Crystal & System & Theory & Remark & Result \\
\hline
defect complex of an indium vacancy and an added hydrogen atom near the a-Al2O3/a-In3GaZn2O8 heterointerface & 2.3 Å into the amorphous In3GaZn2O8 from interface 1 & HSE06 hybrid DFT & one site in one model; the passivant doesn't stay bonded at the defect; this method missed its lab check & one third of the trace of the 17O hyperfine tensor A, atom with the most spin, charge state +1 -58.2 MHz \\
gas-phase dissociative ionization e⁻ + iPr-amd → CH3CNCH(CH3)2⁺ + NiPr + 2 e⁻ & parent molecule: the neutral radical of the N,N'-diisopropylacetamidinato ligand & B2GP-PLYP-D3(BJ)//ωB97X-D3(BJ) & not checked against measurements & thermodynamic threshold energy at 0 K 8.64 eV \\
uncharged 180° domain wall in an SnS-type monolayer of GeSe & started on a row with an upper metal, two walls per 10 cells & DFT (PBEsol) & not checked against measurements; the walls overlap; the wall may be at a saddle, and functionals differ widely & domain-wall energy per unit length (negative when stripes are favoured) 31.00 meV/Å; ratio of the peak polar displacement between domain walls to that of the monodomain layer 0.85 \\
tetragonal (P42/nmc) ZrO2 with Y on 12.5% of the cation sites and compensating vacancies on 3.12% of the O sites, with the dopants clustered on neighbouring sites & stress-free, Zr28Y4O62 cell & DFT-LDA & the same calculation in r2SCAN+rVV10 missed its lab check; the polar phase is strongly distorted & energy difference from the polar Pca2_1 phase, E − E(Pca2_1) -47.7 meV per formula unit \\
bare bixbyite In2O3(111) & etch step HF(g) → F (on 2 In) + H (on 1 O) (HF splitting its H-F bond, starting over In and O), 1.78 nm² cell & HSE06-D3(BJ)//r²SCAN+rVV10 & - & computed thin-slab energy gap before the reaction step, taking surface states into account 2.35 eV; pre-reaction highest occupied energy level of the slab with respect to vacuum -7.21 eV; pre-reaction lowest unoccupied energy level of the slab with respect to vacuum -4.86 eV; computed bandgap of the thin slab with surface states in the adsorbed-product configuration 2.37 eV \\
atomic O adsorbed on α-cristobalite SiO2(101) with 4.9 F per nm² & coverage 0.61 per nm² & HSE06-D3//r²SCAN+rVV10 & not checked against measurements; a bond of the surface opens & adsorption energy (negative if bound) -0.84 eV; E(adsorbate/surface) − E(surface) − ½E(O2) 1.88 eV \\
wurtzite-structure AlN containing 25 at.% zinc and 25 at.% silicon relative to total cations & stress-free, one quasi-random Al24Zn12Si12N48 cell & HSE06 hybrid DFT & - & c-axis longitudinal acoustic velocity with piezoelectric stiffening 10.00 km s⁻¹ \\
gaseous SiOCl(OH) & name: chloro(hydroxo)oxosilicon & binary-encounter-Bethe (BEB) theory on Hartree-Fock orbitals with an ωB97M-V threshold & not checked against measurements & 100 eV total electron ionisation (EI) cross-section 8.42 Å²; 200 eV total electron ionisation (EI) cross-section 6.94 Å²; 500 eV total electron ionisation (EI) cross-section 4.19 Å²; 1000 eV total electron ionisation (EI) cross-section 2.57 Å² \\
splitting of a free SiCl3 molecule into neutral SiCl2 and Cl fragments & - & ωB97M-V//ωB97X-D3(BJ) & not checked against measurements & bond dissociation energy at 0 K 2.70 eV \\
SiH4 adsorbed on the clean α-MoO3(010) surface & coverage 0.77 per nm², intact & r²SCAN+rVV10 & not checked against measurements; at best metastable, as a reacted form is lower in r2SCAN+rVV10 & adsorption energy (negative if bound) -0.20 eV \\
a-InGaZnO4 obtained at a quenching rate of 3 K ps⁻¹ & In atom (bonded to 5 O; 3.74 Å from the defect) at an O vacancy (charge 0; the missing O was bonded to 1 In, 1 Ga and 2 Zn; nearest metals Ga at 1.5 Å, Zn at 1.5 Å, In at 2.2 Å, Zn at 2.5 Å and Zn at 3.6 Å) & HSE06 on r²SCAN geometries & such values missed their lab check, which had only other elements; a learned potential made the glass & C_Q (e²qQ/h) of ¹¹⁵In 362 MHz \\
amorphous In-Ga oxide (In:Ga = 3:1) & O atom (bonded to 4 In; 3.48 Å from the defect) at an O vacancy (charge +2; the missing O was bonded to 2 In and 2 Ga; nearest metals In at 2.2 Å, Ga at 2.4 Å, In at 2.5 Å, Ga at 2.6 Å and Ga at 3.4 Å) & r2SCAN meta-GGA & such values missed their lab check; a learned potential made the glass; includes a lasting rearrangement of the glass & nuclear quadrupole coupling constant C_Q of ¹⁷O -1.85 MHz; electric field gradient asymmetry parameter 0.78 \\